{"formula": "V_O with added F near the a-Al2O3/a-InGaZn4O7 interface", "case": "1.0 Å into the amorphous InGaZn4O7 from interface 1", "xc": "HSE06", "remark": "one site in one model; shallow levels aren't counted", "stable defect charge from VBM to CBM of amorphous InGaZn4O7 [e]": 1}
{"formula": "oxygen vacancy (V_O) close to the interface between amorphous HfO2 and amorphous InGaZn4O7", "case": "1.8 Å into the amorphous HfO2 from interface 2, at a site bonded to 3 Hf", "xc": "HISS", "remark": "one site in one model; shallow levels aren't counted; the defect moves or rebonds away from this site; a lower structure may be missing", "stable defect charge from VBM to CBM of amorphous InGaZn4O7 [e]": 2}